Computed values

With PBEsol, we obtain for Na₂TiTeO₆ (R3) a static relative permittivity of 11.1.
With PBEsol, we obtain for Hf₂Mn₃Ir (R-3m) (-1% biaxial strain in the (11-20) plane) (remark: not the ground state; doubtful) a density of electronic states g(E) within roughly 0.2 eV on either side of the Fermi level of 0.997 states/eV per atom, a degree of spin polarisation around EF of -1.63 %, a largest atomic spin magnetic moment of 1.511 μ_B, an energy relative to the unstrained structure of -11.91 meV atom⁻¹ and a mean in-plane stress σ∥ (positive = tensile) of -3.311 GPa.
Calculations on MgZnPbSnTe4 (P2/m) with SevenNet-l3i5 (machine-learned potential) yield a V/N of 29.8 Å^3/atom.
With r²SCAN, we obtain for ordered GaP₀.₅Sb₀.₅ (P-4m2) a V/N of 24.3 Å^3/atom.
With PET-OMAD-S (machine-learned potential), we obtain for Mo₃Au₂ (I4/mmm) a C44 of 104.1 GPa, a Poisson's ratio νH in the Hill approximation of 0.355, a longitudinal sound velocity vl (polycrystalline) of 4.758 km s⁻¹, a transverse elastic wave velocity in the polycrystal of 2.253 km s⁻¹ and a Debye temperature derived from elastic moduli of 300.1 K.
Calculations on CsRbCaH₄ (I4mm) (+4.5% shear strain between [100] and [001]) with PBE0 yield a calculated direct band gap of 4.940 eV.
Calculations on NaBrCl2 (R-3m) with PBEsol (remark: without LO-TO splitting) yield a top zone-centre optical mode of 276 cm^-1.
Calculations on LaTi₂Ir₃ (P4/mmm) with SevenNet-l3i5 (machine-learned potential) yield a V/N of 17.6 Å^3/atom.